Computed values

| Compound | Symmetry | Method | Result |
|---|---|---|---|
| CsY3Zn4Te2 | R3m | r²SCAN | D_calc 5.48 g/cm³; cohesive energy (E_coh) 3.25 eV per atom; density of states at the Fermi energy 0.358 per eV per atom |
| Li₄Zn₅Si₃ | P3m1 | r2SCAN+rVV10 | average volume per atom 15 Å³ per atom |
| MoPoTe | Pnma | HSE06 with spin-orbit coupling | calculated energy band gap 1.0 eV |
| Rb₂BaAu₃Sb₃ | P6₃/mcm | r2SCAN+rVV10 | free-carrier plasma frequency along the direction where it is highest 4.30 eV; largest minus smallest principal plasma frequency 3.84 eV |